Simulation summary

Nb₈Ir (I4/mmm) by GGA-PBEsol => theoretical bandgap energy 0.00 eV
SrLaAgZn (Pm) by HSE06 => theoretical bandgap energy 0.00 eV
MoWP₂O₈F₂ (P1̄) by HSE06 => theoretical bandgap energy 0.00 eV
AuCuIn (I4mm) by HSE06 => theoretical bandgap energy 0.00 eV
InAl3N2As2 (P3m1), (11-20) surface, 5.5 Å film by HSE06 => theoretical bandgap energy 1.30 eV
AgAuS2 (C2/m), (010) surface, 3.6 Å film by r²SCAN => theoretical bandgap energy 0.00 eV
La₂Pd₆P (R3̄m) by OFR2 => theoretical bandgap energy 0.00 eV
In₂SbTe(110) surface (P4/mmm), 6.1 Å slab by GGA-PBEsol => theoretical bandgap energy 0.00 eV